Calculated properties

Al on the Co sublattice at the coincidence-site interface of B20 CoSi(001) and O-terminated α-quartz SiO2(0001), one solute per 1.54 nm² of interface, lattice-matched at 8:7 surface cells with a 0° twist, mismatch strain of 2.9% and 1.8% taken up by SiO2
functional: r2SCAN
remark: not checked against measurements; an idealized interface, with no sites tried inside the SiO2; the partner has distorted; the host has moments that may be an artifact; the interface was relaxed in a higher electronic state
segregation energy from a substitutional site in bulk CoSi (negative if bound) (most stable site): -2.44 eV

C substituting for Si at the coincidence interface of B20 CoSi(001) with Ti-terminated TiN(111), one solute atom per 1.15 nm², matched at 6:15 surface cells, rotated by 0°, TiN strained by 1.5% and -2.4%
functional: PBEsol
remark: not checked against measurements; an idealized interface, with no sites tried inside the TiN; the interface was relaxed in a higher electronic state
segregation energy from a substitutional site in bulk CoSi (negative if bound) (most stable site): -2.24 eV

Si substituting for Co at the coincidence interface of B20 CoSi(001) with Ta-terminated WC-type TaN(0001), antisite areal density 1/1.54 nm⁻², 8:21 coincidence-site supercell, twisted by 0°, with -0.5% and -1.5% strain on TaN
functional: RPBE
remark: not checked against measurements; an idealized interface, with no sites tried inside the TaN; the interface was relaxed in a higher electronic state
segregation energy from a substitutional site in bulk CoSi (negative if bound) (most stable site): -1.89 eV